First-principles data

| crystal | symmetry | case | theory | remark | E_form [eV] |
|---|---|---|---|---|---|
| CoSn₂Zr₆ | P6̄2m, hexagonal | neutral cobalt antisite on the zirconium site (14-fold site), 27-atom cell, from the pure elements | MACE-MPA-0 (machine-learned potential) | - | 1.53 |
| CaSiZn | P6₃/mmc, hexagonal | neutral zinc vacancy defect, 54-atom cell, from the pure elements | MACE-MPA-0 (machine-learned potential) | - | 1.51 |
| Ge₂SiSn | P1, triclinic | neutral tin antisite on the silicon site (site 4 of 4), 32-atom cell, from the pure elements | mBEEF | doubtful: it includes the strain energy of another functional's geometry | 0.12 |
| SSe₃TeZn₅ | Cm, monoclinic | neutral tellurium antisite on the selenium site (site 2 of 3), 30-atom cell, from the pure elements | r²SCAN+SOC | doubtful: it includes the strain energy of another functional's geometry | 0.75 |
| HfN₆Nb₃Ta₂ | P6̄m2, hexagonal | neutral hafnium antisite on the tantalum site, 48-atom cell, from the pure elements | PET-MAD-S 1.6 (machine-learned potential) | - | -1.26 |
| CGeSi₂ | Pmc2₁, orthorhombic | neutral carbon vacancy defect (site 2 of 2), 32-atom cell, from the pure elements | DFT-HSE06 | doubtful: it includes the strain energy of another functional's geometry | 0.96 |
| MgS₅TeZn₅ | P3m1, trigonal | neutral sulfur vacancy defect (site 1 of 5), 48-atom cell, from the pure elements | DFT (LDA) | doubtful: it includes the strain energy of another functional's geometry | 4.59 |
| 2H-chromium disulfide | - | neutral chromium vacancy defect, 24-atom cell, Cr-rich | rVV10 | doubtful | 4.62 |